Simulation summary

cubic La6GaFeO2 (Fm-3m)
functional: DFT-PBEsol
remark: not the ground state
Hill-averaged Poisson ratio: 0.308
isotropic aggregate V_P: 4.091 km s⁻¹
polycrystalline shear wave velocity: 2.155 km s⁻¹
θ_D^el: 249.0 K

tetragonal V5RhGa2 (P-4m2)
functional: DFT-PBEsol
remark: doubtful
basal-plane resistivity due to electron-phonon scattering at 300 K: 83.84 μΩ cm
c-axis ρ_e-ph at 300 K: 170.2 μΩ cm
electron-phonon coupling strength λ: 0.358
electron mean free path at 300 K: 2.899 nm

Fr2Ga2As2O (C2/m)
functional: BEEF-vdW
ΔH_f: -0.8 eV per atom

rhombohedral MgBi2Te4 (R-3m)
functional: BEEF-vdW
lowest optical phonon frequency at Γ (imaginary shown as negative): 25.43 cm-1